V_O defect in the interface region of a-HfO₂ on a-Al₂O₃, within non-crystalline Al₂O₃, 0.1 Å from interface no. 1; HSE06 (remark: one site in one model; the glass itself may hold the carrier; the defect moves or rebonds away from this site; a lower structure may be missing; this method missed its lab check); (+2/-1) charge transition level above the VBM of amorphous HfO₂: 4.89 eV
an O vacancy with added 2 H near the interface of amorphous HfO2 on amorphous SiO2 (model 2), 1.0 Å into the amorphous HfO2 from interface 1; r2SCAN (remark: one site in one model; a metastable level in HSE06; the passivant doesn't stay bonded at the defect; a nearby site is lower; a lower state of another sort isn't counted; the same calculation in HSE06 missed its lab check); (+4/+3) charge transition level above the VBM of amorphous HfO₂: 3.28 eV